Computed values

Calculations on the Al–Si complex (Al_Hf–Si_Hf) in HZO (Pc) (polar o-phase, Hf/Zr on alternating (001) planes, q = -1, defect point group C1) with PBEsol at r²SCAN's lattice yield an average distance between the defect Si atom and 4 neighboring O atoms of 1.670 Å.
Calculations on the Si–Zr complex (Si_La–Zr_La) in A-type lanthanum oxide (defect charge +2, near-Cs geometry, strictly C1) with HSE06 at r²SCAN's lattice yield an average distance between the defect Si atom and 4 neighboring O atoms of 1.655 Å.